Calculations on the (110) orthorhombic CoGeNiSi surface (Pmm2) (8.9 Å film) with PBEsol yield a density of states within about 0.2 eV of the Fermi energy of 0.635 states/eV per atom. Calculations on Cd3Mg2ZnS4Se2 (P3m1) with PBE yield a mean atomic volume of 25.3 Å³/atom. With WC, we obtain for hexagonal HfZr₄ (P-6m2) a density of states within about 0.4 eV of the Fermi energy of 1.166 states/eV per atom. Calculations on Sb incorporated on the Te sublattice (site 4 of 5) in monoclinic Cd₂Mn₃Te₅ (Cm) (1 in 15) with PBEsol (remark: not the ground state; doubtful) yield a substitution energy of 1.00 eV. With HSE06@PBE, we obtain for the (10-11) rhombohedral C surface (R-3) (7.1 Å film, hydrogen-capped) a calculated band gap of 3.97 eV. In the lab, bulk C (phase not stated) shows a band gap of 5.48 eV (extrapolated to 0 K). Calculations on face-centered cubic Pd with PW91 (remark: doubtful) yield a density of states within about 0.4 eV of the Fermi energy of 1.616 states/eV per atom. With revPBE+D3, we obtain for Sb incorporated on the S sublattice in trigonal Ga₄SSe₂Te (P3m1) (1 in 4) (remark: doubtful: the moment doesn't fit the electron count, so bands are partly filled on this k-mesh) a total spin magnetic moment of the cell of 0.552 μ_B and a largest atomic spin magnetic moment of 0.114 μ_B. Calculations on the (110) surface of B2 FeRh (Pm-3m) (6.3 Å film) with RPBE yield a work function Φ of 4.52 eV. With WC, we obtain for the (11-20) rhombohedral BiNaS₂ surface (R-3m) (6.0 Å film) (remark: doubtful: it includes the strain energy of another functional's geometry) a surface energy γ of 0.68 J m⁻². Calculations on a freestanding sheet of monoclinic AlGa₂Li₃S₆ (C2) (2 layers) with HSE06@PBE yield a calculated direct band gap of 3.406 eV. Calculations on O incorporated on the As sublattice in a sheet of AsB (1 in 16) with PBEsol (remark: doubtful) yield a total spin magnetic moment of the cell of 0.991 μ_B. With HSE06@PBE, we obtain for the (110) 3C-AlN surface (6.2 Å film) an ionization potential of 6.70 eV. In the lab, AlN (P63mc) shows an ionisation energy of 9.5 eV (air-exposed epitaxial film, unchanged after sputter and anneal, synchrotron ARUPS). Calculations on a (110)-cut slab of AsGa (about 10 Å thick) with rev-vdW-DF2 yield an electron affinity (EA) of 4.32 eV. Calculations on triclinic Al₄GaIn₂O₁₂Sc (P1) with LDA yield a CBM effective mass of 0.34 m_e. With LDA, we obtain for the (11-20) surface of Ca2Zn2S3Se (P3m1) (8.3 Å film) an ionization potential of 5.41 eV. Calculations on a sheet of WSeS (P-3m1) (5 layers) with PBE+D3(BJ) yield an average nearest-neighbor distance of 2.452 Å, a distance between the outermost atomic planes of 28.23 Å and a mean interlayer distance of 6.242 Å.